Simulation summary

Q: What does r²SCAN+U+rVV10 give for Cl8 Mn2 Rb3 [C2/m]?
A: The largest spin moment within a sphere is 4.06 μB.